Computed values

formula  system  theory  remark  result
hydroxylated monoclinic HfO2(-111) slab carrying 2.3 terminal OH groups, 2.3 bridging OH groups and 2.3 H2O molecules per square nanometer of surface  C atom (bonded to 3 H and Si; one of 3 alike) of intact adsorbed SiMe3Cl, surface coverage 0.76 nm⁻²  r2SCAN+rVV10  -  d(C–H) 1.09 Å; d(C–Si) 1.85 Å; height relative to the topmost heavy atom of the surface before adsorption 3.1 Å
hydroxylated α-cristobalite SiO2(101) (single silanols, 4.9 OH/nm²)  C atom (in C6H18N3Zr; bonded to 3 H and C; one of 2 alike) of the adsorbed product of the step O-Zr(NEtMe)3* + NH3 → O-Zr(NH2)(NEtMe)2* + HNEtMe (earlier: Zr(NEtMe)4 binds at O-H and loses NEtMe as HNEtMe), surface coverage 0.61 nm⁻²  r2SCAN+rVV10  the product may have lower forms  d(C–H) 1.09 Å; d_C-C 1.53 Å; height relative to the topmost heavy atom of the surface before adsorption 1.7 Å